1. diamond-cubic germanium [#227], S–Si complex (S_Ge–Si_Ge), at the measured lattice, charge +1, spin 1/2, about Cs symmetry, nucleus: Ge with 4 Ge at 2.44 to 2.45 Å, 3.92 Å from the atom with the most spin, mean of 2 alike: PBEsol on HSE06 geometries (remark: the isotropic part lacks core polarization) isotropic hyperfine coupling A_iso of the ⁷³Ge nucleus -12.7 MHz, b(⁷³Ge) (hyperfine tensor with A∥ = a + 2b) -0.90 MHz
2. reaction RuCp2* → Ru(cyclo[CCHCHCHCH])(Cp)* + H* on Al-terminated RuAl(100) precovered with 3.1 CH3CH(CH2)CH3 per nm², lateral cell area: 1.61 nm²: harmonic transition-state theory on optB88-vdW//rev-vdW-DF2 (remark: the same calculation in rev-vdW-DF2 missed its lab check on clean surfaces' barriers; the saddle has no imaginary mode on a rigid slab; may be too fast, as any rise to the separated fragments isn't counted) base-10 logarithm of the forward reaction rate constant in s⁻¹ at 200 °C 0.2, base-10 logarithm of the forward reaction rate constant in s⁻¹ at 300 °C 2.3, base-10 logarithm of the forward reaction rate constant in s⁻¹ at 400 °C 3.7, log10(reaction probability per collision from the gas) at 300 °C, site blocking by the layer ignored -7.3
3. SiH2I2* → SiHI2* + H* step on Si-terminated t-MoSi2(112) at a (CH3)3CN precoverage of 2.4 nm⁻², lateral cell area: 1.65 nm²: optB88-vdW//rev-vdW-DF2 (remark: the same calculation in rev-vdW-DF2 missed its lab check on clean surfaces' barriers; the barrier may be too low, as DFT didn't follow the whole path) transition-state energy relative to the adsorbed reactant 0.54 eV, E_a,rev (from separately adsorbed products) 1.56 eV, E_a,app (from the gas-phase reactant) -0.03 eV
4. Si3Ge:Cd (P-4m2, [Cd] = 7.5×10²⁰ cm⁻³, 6.25% of Ge sites), ordered alloy, neutral dopants in a periodic supercell, undoped r2SCAN lattice parameters: r2SCAN meta-GGA (remark: not checked against measurements) ⟨Δa/a⟩ expected on full cell relaxation 0.194 %, Δc/c upon cell relaxation 0.652 %, eigenstrain perpendicular to the c axis -0.035 %, relative change in lattice parameter per unit dopant concentration 2.58 Å³, calculated strain-only band gap change ΔE_g on doping -0.022 eV
5. pristine TiN(100), ordered monolayer of the carboxylic acid C13H23F3O2 (R-COOH → RCOO* + ½ H2, R = 12,12,12-trifluorododecyl), molecules packed at 4.48 per nm², 2 to a cell: rev-vdW-DF2 (remark: this kind of calculation missed its lab check) monolayer thickness (top atom of the uncoated surface to top atom of the molecules, excluding H) 16.0 angstrom
6. H-terminated diamond(100)-(2×1), one H per dimer atom, etch step (*C)2(*CH)CH + HCl(g) → (*C)2(*CH)CCl + H2(g) (HCl replacing H), 1.01 nm² slab model: r2SCAN+rVV10 Δμ_z per cell (TS − initial surface, z pointing out of the surface) -1.33 e Å, Hirshfeld charge on the reacting C atom at the transition state 0.13 e, Hirshfeld charge on the reacting Cl atom at the transition state -0.41 e, post-reaction outward dipole of the simulation cell minus that of the pre-reaction surface (any gas-phase product excluded) -0.23 e Å
7. the gas-phase reaction RuI3 → RuI2 + I: a collision-limit estimate on CCSD(T)//PBE0-D3(BJ) (remark: not checked against measurements; spin-orbit coupling is treated only roughly; the program warned about an electronic state) log₁₀ of the upper-bound high-pressure-limit rate coefficient in s⁻¹ at 200 °C -2.8, log₁₀ of the upper-bound high-pressure-limit rate coefficient in s⁻¹ at 300 °C 0.4, log₁₀ of the upper-bound high-pressure-limit rate coefficient in s⁻¹ at 400 °C 2.6
8. amorphous Ga-Zn oxide (Ga:Zn = 1:2), Zn atom (bonded to 4 O; 3.56 Å from the defect) at interstitial H (charge -1; as H on metal; nearest metals Zn at 1.6 Å, Zn at 1.6 Å, Ga at 3.0 Å, Zn at 3.5 Å and Zn at 3.6 Å): LAK on r2SCAN geometries (remark: such values missed their lab check; a learned potential made the glass; usually not the lowest form at this charge; includes a lasting rearrangement of the glass) ⁶⁷Zn NMR quadrupolar coupling parameter C_Q 18.5 MHz
9. gaseous MoO(Me-amd), name: (N,N'-dimethylacetamidinato)oxomolybdenum: G0W0@ωB97X-D3(BJ)//ωB97X-D3(BJ) (remark: not checked against measurements) binding energy of occupied level 19, counted from the highest, with levels of like energy grouped 16.2 eV, binding energy of occupied level 20, counted from the highest, with levels of like energy grouped 16.8 eV, binding energy of occupied level 21, counted from the highest, with levels of like energy grouped 17.8 eV, binding energy of occupied level 22, counted from the highest, with levels of like energy grouped 21.7 eV, binding energy of occupied level 23, counted from the highest, with levels of like energy grouped 23.5 eV, binding energy of occupied level 24, counted from the highest, with levels of like energy grouped 24.3 eV
10. cubic gallium phosphide, Au dopant on a Ga site, charge -1, spin 1/2, about Cs symmetry, nucleus: Au with 4 P at 2.40 to 2.42 Å, part of the defect, 2.42 Å from the atom with the most spin: DD-PBE0 on HSE06 geometries Voronoi spin population of the atom 0.213 electrons
11. gaseous Ru(CO)(PF3), name: carbonyl(trifluorophosphine)ruthenium: binary-encounter-Bethe (BEB) theory on G0W0 levels//ωB97X-D3(BJ) (remark: not checked against measurements; a ground state's spin is unsure) electron collisional ionisation rate coefficient in a Maxwellian plasma with kT_e = 2 eV 9.4e-16 m³/s, electron collisional ionisation rate coefficient in a Maxwellian plasma with kT_e = 3 eV 5.2e-15 m³/s, electron collisional ionisation rate coefficient in a Maxwellian plasma with kT_e = 5 eV 2.6e-14 m³/s, electron collisional ionisation rate coefficient in a Maxwellian plasma with kT_e = 10 eV 1.1e-13 m³/s
12. gas-phase conversion of SiH3N(CH3)2 to SiH2BrN(CH3)2 via protonolysis by HBr with release of H2: transition-state theory with Eckart tunneling on ωB97M-V//ωB97X-D3(BJ) (remark: this method missed its lab check on rates) decadic logarithm of the fraction of reactive collisions in the infinite-pressure limit at 100 °C -19.0, decadic logarithm of the fraction of reactive collisions in the infinite-pressure limit at 200 °C -15.9, decadic logarithm of the fraction of reactive collisions in the infinite-pressure limit at 300 °C -13.8, decadic logarithm of the fraction of reactive collisions in the infinite-pressure limit at 400 °C -12.4